Within r2SCAN+rVV10, rock-salt MgO ((111) film at 0% biaxial strain, space group Fm-3m) (remark: not checked against measurements) is found to have a calculated band gap of 5.75 eV.

Within HSE06 on r2SCAN+rVV10 geometries, polar orthorhombic (Pca21) ZrO2 with C on 3.12% of the cation sites (stress-free, one quasi-random Zr31CO64 cell, uniform polarization reversal through the tetragonal structure) is found to have a calculated band gap (at the transition state) of 4.92 eV.

polar orthorhombic HfO2 (space group 29) with a cation-site Ti fraction of 12.5% ((111) film at +2% biaxial strain, one quasi-random Hf28Ti4O64 cell) was studied in HSE06 on r2SCAN+rVV10 geometries (remark: not checked against measurements), where its calculated band gap (counting any defect levels) equals 4.63 eV.

high-pressure orthorhombic WO2 was studied in RPBE//rev-vdW-DF2 (remark: on a k-mesh that can miss the band edges), where its calculated band gap equals 0.61 eV.

Within DFT-LDA, monoclinic (P21/c) HfO2 with La on 3.12% and Al on 3.12% of cation sites and compensating vacancies on 1.56% of O sites (stress-free, one quasi-random Hf30LaAlO63 cell) (remark: not checked against measurements) is found to have a calculated band gap (counting any defect levels) of 3.41 eV.

rutile TiO2 with 2 Ti replaced by Mg and 4 by Ta in a supercell of 12 formula units (lowest arrangement found, stress-free, space group Cmmm) was studied in DD-PBE0 on r2SCAN+rVV10 geometries (remark: not checked against measurements), where its calculated band gap equals 3.65 eV.

ZB Al0.75Sc0.25N containing 12.5% indium (cation basis) (stress-free, one quasi-random Al30Sc12In6N48 cell) was studied in HSE06 on r2SCAN+rVV10 geometries (remark: this method missed its lab check), where its calculated band gap (counting any defect levels) equals 3.99 eV.

t-phase HfO2 (P42/nmc) with 6.25% Ni (cation-site basis) and 3.12% compensating O vacancies (O-site basis) (stress-free, one quasi-random Hf30Ni2O62 cell) was studied in r2SCAN+rVV10 (remark: not checked against measurements; the tetragonal cell is distorted, and is tetragonal only on average), where its calculated band gap (counting any defect levels) equals 2.83 eV.

a GaSe-type AlS monolayer on a polar α-In2Se3 monolayer (2×2 on √3×√3 cells, rotated by 30°, the polar layer strained to fit, the polar layer's dipole towards GaSe-type AlS, which lies on its fourfold side) was studied in rev-vdW-DF2 (remark: not checked against measurements), where its calculated band gap equals 0.75 eV.

Within r2SCAN+rVV10, a (101) superlattice of rutile TiO2 and SiO2 (1 and 3 cation planes in turn, stress-free, space group P21) (remark: not checked against measurements) is found to have a calculated band gap of 1.88 eV.

Within HSE06 on r2SCAN+rVV10 geometries, wurtzite Al0.67Sc0.33N containing 8.33 at.% lanthanum relative to total cations ((0001) film at +2% biaxial strain, one quasi-random Al28Sc16La4N48 cell, lowest unconstrained path found for polarization reversal in 48 formula units) is found to have a calculated band gap (at the transition state) of 3.40 eV.

Within r2SCAN+rVV10, zinc blende GaN with Si on 18.8% of the cation sites and compensating vacancies on 6.25% of the cation sites (stress-free, one quasi-random Ga36Si9N48 cell) (remark: the same calculation in HSE06 missed its lab check) is found to have a calculated band gap (counting any defect levels) of 1.60 eV.

Within DFT-LDA, HfO2, o-phase, Pbca, antipolar (stress-free) is found to have a calculated band gap of 4.29 eV.

Within r²SCAN, monoclinic P21/c ZrO2 with 6.25% cation-site Lu doping and 1.56% of O sites vacant for charge compensation (clamped to the polar phase's (001) plane at 0% biaxial strain, in its own lowest orientation, one quasi-random Zr30Lu2O63 cell) (remark: not checked against measurements) is found to have a calculated band gap (counting any defect levels) of 4.02 eV.

Within HSE06 on r2SCAN+rVV10 geometries, Pca21-phase HfO2 with Ce on 6.25% of cation sites, the Ce dopants taking adjacent cation planes normal to the polar phase's c axis in succession (stress-free, Hf30Ce2O64 cell, uniform polarization reversal through the tetragonal structure) is found to have a calculated band gap (at the transition state) of 4.09 eV.

Within GGA-PBEsol, Hf0.5Zr0.5O2, o-phase, Pbca, antipolar (clamped to the polar phase's (001) plane at +3% biaxial strain, in its own lowest orientation, one quasi-random Hf16Zr16O64 cell) (remark: not checked against measurements) is found to have a calculated band gap of 3.77 eV.